Calculated properties

When hexagonal PtSn is calculated with rev-vdW-DF2, the density is 12.69 g/cm³ and the electronic DOS g(EF) is 0.379 per eV per atom. Experimentally, it has a density of 13.18 g/cm³ (niggliite, nickeline group).
We ran evGW0 on Ca(H2SO4)(SO4)·H2O (#2) and found that its calculated Eg is 10.06 eV.
We ran r2SCAN+rVV10 on layered perovskite dipotassium tetrafluorozincate and found that its ΔHf is -2.91 eV atom⁻¹.
When LiH6AsO6 (P3) is calculated with PBEsol, the volume per atom is 7.1 Å3/atom.
We ran r2SCAN+rVV10 on BaNi3Zn2Si3 (#63) and found that its net magnetic moment μ is 0.00 μB/atom.
We ran r2SCAN on CoO2 (cobalt(IV) oxide) (#205) and found that its density is 6.41 g/cm³, its signed distance to the hull of all other phases (positive above) is 118 meV atom⁻¹, its cohesive energy (E_coh) is 4.47 eV atom⁻¹ and its electronic DOS g(EF) is 0.08 per eV per atom.
We ran HSE06+D3 on LaZrO2N (#19) and found that its ΔHf is -3.00 eV atom⁻¹.
When BaPbTi2O6 (#160) is calculated with r2SCAN, the density is 6.96 g/cm³, the signed distance to the hull of all other phases (positive above) is 8 meV atom⁻¹ and the cohesive energy (E_coh) is 6.09 eV atom⁻¹.
When Na4Pb5Mn2Te9 (#139) is calculated with r2SCAN, the net magnetic moment μ is 0.00 μB/atom.
When trirutile LiNiFeF6 (#102) (transition: Curie) is calculated with r2SCAN+U fit to orders, Monte Carlo, the Curie point from a fit to magnetic orderings is 76 K.
We ran r2SCAN on CsSeO3 (#11) and found that its volume per atom is 23.8 Å3/atom.
We ran r2SCAN+U fit to orders on K2CoPdF6 (P4/mmm) and found that its Curie–Weiss temperature ΘCW from exchange parameters fitted to magnetic orderings is -475 K and its MFA antiferromagnetic transition temperature T_N by energy-mapping analysis is 1126 K.
We ran r2SCAN on K3Ag3As2 (#217) and found that its ΔHf is -0.25 eV atom⁻¹.
When CaFe2ZrO6 (#15) is calculated with r2SCAN, the volume per atom is 13.0 Å3/atom.
When Cs2ZnSiO4 (#36) is calculated with r2SCAN, the volume per atom is 18.5 Å3/atom.
We ran r2SCAN0 on K2LiAlF6 (P-3m1) and found that its calculated smallest direct band-gap energy Eg,dir is 11.49 eV, its density is 3.13 g/cm³ and its signed distance to the hull of all other phases (positive above) is -31 meV atom⁻¹. Experimentally, K2LiAlF6 (high-temperature form, P3m1) has a density of 2.998 g/cm³ (single crystal, X-ray density, X-ray diffraction).